DFT results

Calculations on magnesium monoiodide [No. 164] with DFT (r2SCAN) yield an electronic part of the relative permittivity at the r²SCAN level of 5.44.
Calculations on strontium metaborate [No. 60] with DFT (r2SCAN) yield an electronic part of the relative permittivity at the r²SCAN level of 2.64.
With DFT (r2SCAN), we obtain for Rb2AgCl3 [Pnma] an electronic part of the relative permittivity at the r²SCAN level of 2.73.
With DFT (r2SCAN), we obtain for mercuric fluoride [No. 225] an electronic part of the relative permittivity at the r²SCAN level of 3.40.
Calculations on rooseveltite (bismuth arsenate) with DFT (r2SCAN) yield an electronic part of the relative permittivity at the r²SCAN level of 4.55.
With DFT (r2SCAN), we obtain for CuAlSiTe4 [No. 82] an electronic part of the relative permittivity at the r²SCAN level of 9.53.
Calculations on BeW2S7 [C2] with DFT (r2SCAN) yield an electronic part of the relative permittivity at the r²SCAN level of 4.89.
With DFT (r2SCAN), we obtain for Na2MgCl4 [No. 55] an electronic part of the relative permittivity at the r²SCAN level of 2.57.
With DFT (r2SCAN), we obtain for strontium lanthanum aluminate [No. 63] an electronic part of the relative permittivity at the r²SCAN level of 4.03. When SrLaAlO4 (tetragonal, I4/mmm) is measured, the electronic permittivity is 4.2 (along c, infrared reflectance).
With DFT (r2SCAN), we obtain for CsScO2 [No. 194] an electronic part of the relative permittivity at the r²SCAN level of 4.23.
With DFT (r2SCAN), we obtain for Cs2PdF6 [No. 225] an electronic part of the relative permittivity at the r²SCAN level of 2.28.
Calculations on orthorhombic beryllium silicon nitride with DFT (r2SCAN) yield an electronic part of the relative permittivity at the r²SCAN level of 4.27.